DFT results

Q: What does DFT-r2SCAN give for a dilute Se impurity in L10 NiPt [P4/mmm, #123] (remark: it replaces Pt; with a chemical potential of -0.22 eV for the replaced atom)?
A: The enthalpy of dissolution of the solute from its elemental form is 0.88 eV.

Q: What does DFT-r2SCAN give for a (1 0 0)-oriented BiIrO$_{4}$ surface [P2$_{1}$/c, #14] (top layer O, then Bi)?
A: The electron work function is 4.92 eV.

Task: estimate the DFT-r2SCAN result for a (1 0 1)-oriented BaSi2-type barium digermanide surface (top layer 2 Ge, then Ba, from the bulk band edges).
Answer: EA 3.16 eV

Task: estimate the DFT-HSE06 result for a (2 0 $\bar{1}$)-oriented Cu$_{6}$Zn$_{3}$Sn$_{3}$Se$_{4}$S$_{8}$ surface [Cm, #8] (top layer Zn$_{3}$Sn$_{3}$S$_{6}$, then Cu$_{6}$Se$_{4}$S$_{2}$, from the bulk band edges).
Answer: EA 4.56 eV

Task: estimate the r2SCAN with HSE06 band edges result for a Na interstitial in Na$_{3}$OCl [Pm$\bar{3}$m, #221].
Answer: trap level E$_{t}$ − E$_{v}$ (1+/0) 3.56 eV and trap depth E$_{c}$ − E$_{t}$ (1+/0) 0.02 eV

Task: estimate the DFT-HSE06 result for a Cl substitutional on C neighboring a C interstitial in 4H-silicon carbide (remark: Cl_C–C_i(-1) has rearranged away from the named sites).
Answer: pairing energy for $\mathrm{Cl_{C}}$ (q = 0) + $\mathrm{C_{i}}$ (q = -1) → ($\mathrm{Cl_{C}}$-$\mathrm{C_{i}}$) (q = -1) (energy cost of separating the pair) 3.58 eV

Task: estimate the DFT-r2SCAN result for a neutral Ru vacancy in marcasite-type ruthenium diarsenide [Pnnm, #58] (Ru-rich conditions).
Answer: formation energy without structural relaxation 3.69 eV and change in total magnetic moment 0.0 Bohr magnetons

Task: estimate the r2SCAN with HSE06 band edges result for a P substitutional on O in ZnO (zinc oxide).
Answer: no. of unpaired electrons for defect charge +3 0.00, no. of unpaired electrons for defect charge +1 0.00, no. of unpaired electrons for defect charge 0 1 and no. of unpaired electrons for defect charge -1 0.00

Q: What does DFT-HSE06 give for a (0 1 0)-oriented surface of BaZrO$_{3}$ (barium zirconate) [Imma, #74] (top layer BaO, then ZrO$_{2}$, from the bulk band edges)?
A: The EA is -0.03 eV.

Q: What does r2SCAN with HSE06 band edges give for a Cr substitutional on W in Y$_{6}$WO$_{12}$ [R$\bar{3}$, #148] (remark: further charges may be stable)?
A: The no. of unpaired electrons for defect charge +3 is 1, the no. of unpaired electrons for defect charge +2 is 0.00, the no. of unpaired electrons for defect charge 0 is 0.00, the no. of unpaired electrons for defect charge -1 is 1, the no. of unpaired electrons for defect charge -2 is 2 and the no. of unpaired electrons for defect charge -3 is 3.

Q: What does DFT-r2SCAN give for the (112) surface of Y2AgAu3Al4 [P-4m2] (ending in AuAl over Y2AgAuAl2)?
A: The electron work function is 4.14 eV.

Task: estimate the DFT-r2SCAN result for the (11-20) surface of HfRh4Al3 [R-3m] (ending in HfRh4Al3 over HfRh4Al3).
Answer: out-of-plane displacement of outer hafnium atoms (positive away from the slab centre) 0.12 Å

Q: What does DFT-HSE06 give for an Al interstitial in Ba$_{3}$AlF$_{9}$ [Pnma, #62]?
A: The trap level E$_{t}$ − E$_{v}$ (1-/2-) is 7.27 eV, the trap depth E$_{c}$ − E$_{t}$ (1-/2-) is 1.68 eV, the trap level E$_{t}$ − E$_{v}$ (2-/3-) is 7.38 eV and the trap depth E$_{c}$ − E$_{t}$ (2-/3-) is 1.57 eV.

Task: estimate the r2SCAN+U result for a (1 0 0)-oriented surface of CoP$_{2}$O$_{6}$ (cobalt metaphosphate) [C2/c, #15] (top layer O (out of PO), then half a layer of Co, O, P (out of PO) and O).
Answer: sphere-integrated magnetic moment of the topmost cobalt atoms 2.39 Bohr magnetons

Q: What does DFT-r2SCAN give for a (1 3 1)-oriented orthorhombic zinc tantalate surface (top layer 2 O, then O)?
A: The surface energy γ is 1.16 J/m^2.

Q: What does r2SCAN with HSE06 band edges give for antisite Zn on the Sr sublattice in Sr$_{2}$ZnS$_{3}$ [Pnma, #62] (Wyck. 4c, x/a = 0.24, y/b = 0.25, z/c = 0.96) (remark: further charges may be stable)?
A: The no. of unpaired electrons for defect charge +2 is 0.00, the no. of unpaired electrons for defect charge 0 is 0.00, the no. of unpaired electrons for defect charge -1 is 1 and the no. of unpaired electrons for defect charge -2 is 0.00.